Simulation summary

RaCeN2 in Cm; r2SCANh; magnetic moment per atom: 0.00 μB per atom
triclinic C$_{35}$H$_{4}$ in P$\bar{1}$, No. 2; r2SCAN+rVV10; magnetic moment per atom: 0.00 μB per atom
cubic Fe$_{8}$MnSb$_{8}$Ta$_{6}$Ti in F$\bar{4}$3m, No. 216; DFT-r2SCAN; magnetic moment per atom: 0.04 μB per atom
monoclinic Cs$_{3}$NiO$_{3}$ in C2/m, No. 12; r2SCAN+U; magnetic moment per atom: 0.00 μB per atom